DFT results

- NbMo5 (Cmmm): PET-OMat-S (machine-learned potential) bulk modulus 236 GPa
- AlPOTeSe2 (P1): PBEsol bulk modulus 22 GPa
- KCu2As2 (I4/mmm): PET-OMat-S (machine-learned potential) bulk modulus 57 GPa
- In3YSb2Te6 (Cm): PBEsol bulk modulus 33 GPa
- TaNbWCu3 (Pm): PBEsol bulk modulus 208 GPa
- Ga2Al3As4P (R3m): PBEsol bulk modulus 74 GPa
- Ta3Au2 (I4/mmm): EAM (force field) (remark: doubtful: it relaxed to a cell whose proportions differ from the given one's by over 8%) bulk modulus 159 GPa
- AgAl2AsSe2 (I-4m2): BEEF-vdW bulk modulus 53 GPa